First-principles data

| Crystal | Space group | System | Method | Result |
|---|---|---|---|---|
| Ag2AuRbS2 | C2/m | +0.8% equibiaxial strain in (010) | DFT-HSE06 | theoretical lowest direct bandgap 2.970 eV |
| S2Se3Zn5 | Imm2 | uniaxial strain ε = +2.4% along [010] | DFT-r2SCAN | E_strain 3.257 meV/atom; σ_uniaxial (tensile > 0) 2.014 GPa |